First-principles data

Q: What does r2SCAN on r2SCAN+rVV10 geometries give for an N atom (bonded to 2 C) of gaseous N,N'-di-tert-butylacetamidine (HtBu-amd) (isolated molecule)?
A: The initial-state Bader charge of N (no core hole) is -1.30 e and the N Bader charge (core-hole state, incl. hole charge) is -1.18 e.

Q: What does r²SCAN give for a Zn atom (bonded to 4 O; 3.77 Å from the defect) at an O vacancy holding one H (charge +1; as H on metal; the missing O was bonded to 2 In and 1 Ga; nearest metals In at 2.1 Å, In at 2.4 Å, Zn at 2.6 Å, Ga at 2.7 Å and Zn at 3.1 Å) in amorphous In-Ga-Zn oxide (In:Ga:Zn = 2:1:1) (remark: such values missed their lab check; a learned potential made the glass)?
A: The ⁶⁷Zn quadrupole coupling C_Q (eQV_zz/h) is -21.9 MHz and the asymmetry parameter of the nuclear quadrupole interaction is 0.78.